Simulation summary

MGGAC run on Ca2PbO4 in I4/mmm, on the lattice of Ca2ZrO4 finished: harmonic mean of the directional hole effective masses = 0.622 m_e
LDA run on monoclinic CaV2O6 (calcium metavanadate) in C2/m, no. 12, uniaxial [010] strain of -1.5% finished: harmonic mean of the directional hole effective masses = 3.394 m_e
LDA run on SiSe2 in Ibam, +0.75% uniaxial strain along [100] finished: harmonic mean of the directional hole effective masses = 1.481 m_e
GAM run on H2GaCl5 in P1 (remark: doubtful) finished: harmonic mean of the directional hole effective masses = 5.492 m_e